Simulation summary

* Y4InS3 (I4/mmm): GGA-PBEsol C33 211.6 GPa, C44 30.71 GPa, Poisson's ratio (Hill) 0.257, longitudinal wave velocity of the polycrystalline aggregate 5.288 km/s, v_t (polycrystal) 3.024 km/s, Debye temperature Θ_D from the average sound velocity 354.4 K
* trigonal Na1 O8 Sc1 W2 (No. 164): r2SCAN+rVV10 absorption edge at α = 10 μm⁻¹ 4.909 eV, spectral reflectance at 589 nm 10.32 %, optical constant n at 589 nm 1.947, Im(ñ) at 589 nm 0.000, optical constant n at 193 nm 1.761, Im(ñ) at 193 nm 1.319
* monoclinic Co1 Cu1 In1 Sb1 (No. 10): SevenNet-0 (machine-learned potential) volume 18 Å³/atom
* monoclinic O3 Sn1 Ta1 (No. 5), biaxial ε_∥ = +1.6%, (100) plane: r²SCAN maximum distance from Ta to its first-shell neighbors 2.026 Å, out-of-plane strain normal to (100) -1.372 %
* tetragonal Co4 Fe4 Ni1 Pd1 (No. 99): GGA-PBEsol magnetic moment 1.9 μB/atom
* cubic Al1 Fe2 Hf1 (No. 225), uniaxially strained by +2% along [110]: HISS N(E) within ~0.2 eV of E_F 0.370 states/eV per atom, spin polarization around the Fermi energy -98.89 %, maximum site-projected spin moment 0.689 μ_B
* tetragonal Cu1 V1 (No. 123): GGA-PBEsol formation energy 0.1 eV per atom
* tetragonal Gd1 Pd2 Si2 (No. 139): HSE06 calculated band gap 0.0 eV
* cubic Hg3 S4 Sn1 (No. 215): MACE-MPA-0 (machine-learned potential) lowest ω_opt(Γ) (< 0 if imaginary) 15.57 cm-1
* tetragonal C1 Fe2 Sn1 W1 (No. 123): PBEsol+DMFT calculated band gap 0.0 eV
* C14H4S12 (P-1), -1.2% biaxial strain in the (010) plane: LDA effective mass of electrons 2.16 m₀
* orthorhombic Ge1 Si1 Y1 (No. 63): MACE-MPA-0 (machine-learned potential) formation energy -0.6 eV per atom